First-principles data

clean monoclinic HfO2(-111) slab, F atom (bonded to C; one of 3 alike) of intact adsorbed CF3COOH, coverage 0.76 per nm² / r2SCAN+rVV10 (remark: at best metastable, as a reacted form is lower; a bond of the surface opens) / bond length F-C 1.34 Å / height above the adsorbate-free surface's top heavy atom 2.6 Å
4H-SiC, Ti_Si-F_i pair, 4H polytype, charge +1, nearly C3v symmetry / PBEsol at r2SCAN's lattice / bond length F-C (at the defect) 1.440 Å